DFT results

hexagonal FeSe (P6₃mc) by DFT (LDA) -> electronic density of states near the Fermi level (within about 0.2 eV) 0.800 states/eV per atom, average vF 2.586 10⁵ m/s, spin polarization around the Fermi energy -24.31 %, maximum site-projected spin moment 1.310 μB